Simulation summary

Crystal & Space group & Functional & Average bond length from Ge to its 3 closest atoms [angstrom] \\
\hline
Ca4Zn4SiGe3 & Imm2 & r²SCAN & 2.455 \\